DFT results

With HSE06, we obtain for the (110) surface of Ti2RuNi2Al5 in P4/mmm (8.2 Å film) a computed Eg of 0.00 eV.
With LDA, we obtain for USb2O6 in C2/m an orientationally averaged effective hole mass (harmonic average) of 0.954 m0.
With PBEsol, we obtain for the ordered Cd₀.₇₅Zn₀.₂₅S₀.₇₅Se₀.₂₅ (010) surface in #8 (10.2 Å thick) a valence band maximum below the vacuum level of 5.94 eV.
Calculations on Ga_Sn (site 3 of 6) in Sn₆Ge₃Si₅ in #8 (substituted fraction x = 1/18) with PBEsol yield a ΔE_sub of -0.32 eV.
Calculations on HfSn₂GeO₈ in #65 with r2SCAN yield an orientationally averaged effective hole mass (harmonic average) of 1.700 m0.
Calculations on Zr_V in L12 VPd₃ (substituted fraction x = 1/8) with PBEsol (remark: not the ground state) yield an a-axis lattice constant of 3.855 angstrom, a mean dopant–neighbour distance over the 12 closest atoms of 2.768 angstrom and a volume change per atom of 1.423 %.
With PET-OMat-S (machine-learned potential), we obtain for δ-Al₃Ni₂ an E_form of -0.61 eV/atom. In the lab, it shows a formation enthalpy of -282.6 kJ/mol (δ).
With EV93, we obtain for In_Cr in L12 CrPt₃ (substituted fraction x = 1/8) (remark: doubtful) a net magnetic moment of the simulation cell (spin only) of 19.12 Bohr magnetons.
Calculations on the (11-20) surface of Co3AgCu2 in P3m1 (3.8 Å film) with r2SCAN yield a mean density of states in a window of roughly ±0.2 eV centred on EF of 0.541 states/eV per atom and a maximum local spin moment of 2.096 Bohr magnetons.
With HSE06, we obtain for osmium ditelluride (OsTe₂) in #58 a computed Eg of 1.16 eV.
With PET-OMat-S (machine-learned potential), we obtain for Al₂Te₅ in #87 a compression modulus of 14 GPa.
Calculations on Co_Cr in a sheet of CrPS₃Te (substituted fraction x = 1/6) with PBEsol+DMFT yield a largest persistent d-electron local moment in the paramagnet of 3.111 Bohr magnetons and a max. d-shell μ_inst of 3.337 Bohr magnetons.
Calculations on Hf₆TiC₄N₃ in #160 with r2SCAN yield an a-axis lattice constant of 3.226 angstrom and a cell length c of 55.08 angstrom.
Calculations on MnRh₂Al₃ in #123 with r2SCAN (remark: doubtful; without LO-TO splitting) yield a top zone-centre optical mode of 395 cm^-1.
Calculations on the Zr₄InGeN₂ (112̄0) surface in #187 (6.5 Å thick) with PBEsol yield a mean density of states in a window of roughly ±0.2 eV centred on EF of 0.580 states/eV per atom.
Calculations on Mg₁₄CrGa in #187 with r2SCAN yield a mean density of states in a window of roughly ±0.4 eV centred on EF of 0.343 states/eV per atom, a spin polarization near the Fermi level of -6.11 % and a maximum local spin moment of 4.230 Bohr magnetons.
Calculations on CaTa₂Ru₃ in #123 with SevenNet-l3i5 (machine-learned potential) yield a compression modulus of 137 GPa.
With r2SCAN, we obtain for Zr_Ca in ordered Ba₀.₅Sr₀.₂₅Ca₀.₂₅ in #216 (substituted fraction x = 1/8) a ΔE_sub of 2.35 eV.
With HSE06, we obtain for the TiV₂WN₂ (010) surface in #44 (4.2 Å thick) (remark: doubtful) a work function Φ of 3.75 eV.
With PBEsol+DMFT, we obtain for FeAl in Imma a largest persistent d-electron local moment in the paramagnet of 1.187 Bohr magnetons, a max. d-shell μ_inst of 2.007 Bohr magnetons and a quasi-particle mass in units of the bare band mass of 3.175.
With r2SCAN+D3(BJ)-ATM, we obtain for Hg_Al in BiAlO₃ in #99 (substituted fraction x = 1/8) (remark: doubtful: the moment doesn't fit the electron count, so bands are partly filled on this k-mesh) a computed maximum gap around the Fermi energy of 2.252 eV and a computed E_LUMO − E_HOMO of 0.000 eV.
With PBEsol+DMFT, we obtain for vanadium substituting for Al in 2H delafossite silver aluminate (substituted fraction x = 1/8) a largest persistent d-electron local moment in the paramagnet of 1.945 Bohr magnetons and a max. d-shell μ_inst of 2.154 Bohr magnetons.
Calculations on Te_S (site 3 of 5) in ordered HfSnS₂.₅Se₁.₅ in #6 (with 10% tellurium) with r2SCAN+D3(BJ) yield an a-axis lattice constant of 6.440 angstrom, a lattice parameter b of 3.719 angstrom, a cell length c of 12.37 angstrom, a mean dopant–neighbour distance over the 3 closest atoms of 2.879 angstrom and a volume change per atom of 2.453 %.
With r2SCAN+D3(BJ), we obtain for ZrSn3S7Se in P1 a computed maximum gap around the Fermi energy of 0.292 eV and a computed E_LUMO − E_HOMO of 0.292 eV.
Calculations on Ti_Sb⁰ in Ti₄SiC₂Sb in #187 (32 atoms per supercell) with HSE06 yield a mean density of states in a window of roughly ±0.4 eV centred on EF of 0.390 states/eV per atom.
Calculations on Liᵢ⁰ in Y₃CuSiSe₇ in #173 (supercell size: 24 atoms, reference: pure elements) with PBEsol yield a formation energy E_f of 0.47 eV.
Calculations on PdPt₂Ni₅ in #65 with PBEsol yield an average distance between Pd and its 12 nearest neighbours of 2.602 angstrom.
Calculations on W₅Ir₄Ni in #123 with SOGGA (remark: doubtful: it includes the strain energy of another functional's geometry) yield an E_form of -0.21 eV/atom.
Calculations on the NiBi₂O₆ (001) surface in #136 (14.7 Å thick) with PET-OMat-S (machine-learned potential) yield a surface energy σ of 1.61 J m⁻².
Calculations on MgZnAl in #157 with PBEsol yield a mean density of states in a window of roughly ±0.4 eV centred on EF of 0.337 states/eV per atom.
With CAM-B3LYP, we obtain for Au_Cr⁰ in AuInCr₄S₈ in #216 (28 atoms per supercell) (remark: doubtful: the moment doesn't fit the electron count, so bands are partly filled on this k-mesh) a net magnetic moment of the simulation cell (spin only) of 19.5 Bohr magnetons and a maximum local spin moment of 3.032 Bohr magnetons.
With r2SCAN, we obtain for Cd_Cu in 2H delafossite copper aluminum oxide (substituted fraction x = 1/8) a net magnetic moment of the simulation cell (spin only) of 0.938 Bohr magnetons and a maximum local spin moment of 0.177 Bohr magnetons.